We ran vdW-DF-C09 on molybdenum incorporated on the manganese sublattice in YMnGe [Pnma, no. 62] (1 out of 8) (remark: doubtful: it includes the strain energy of another functional's geometry) and found that its substitution energy is 0.51 eV.
We ran vdW-DF3-opt2 on boron incorporated on the carbon sublattice in Ti2RhC [R-3m, no. 166] (1 out of 7) and found that its density of states within about 0.4 eV of the Fermi level is 0.701 states/eV per atom.
We ran r2SCAN+rVV10 on scandium incorporated on the tantalum sublattice in TaS2 [R-3m, no. 166] (doped with 25% scandium) and found that its density of states within about 0.4 eV of the Fermi level is 0.304 states/eV per atom.
We ran vdW-DF2 on Sr2IrGe [R3m, no. 160] and found that its density of states within about 0.4 eV of the Fermi level is 0.763 states/eV per atom.
When molybdenum incorporated on the chromium sublattice in L12 CrNi3 (1 out of 8) is calculated with DFT-r2SCAN, the lattice constant a is 3.538 Å, the mean distance from the doped site to its 12 nearest neighbours is 2.500 Å and the change in volume per atom is 0.968 %.
We ran DFT-r2SCAN on SnSeO5 [C2/c] and found that its formation energy is -1.08 eV/atom.
When a Nb8Pt(110) slab [I4/mmm, no. 139] (13.7 Å thick film) is calculated with DFT-PBEsol, the surface energy is 2.74 J/m2.
We ran PET-MAD-S 1.6 (machine-learned potential) on Br substituting for Se in CdZn4S4Se [I-4m2] (1 in 5) and found that its substitution energy is 0.30 eV.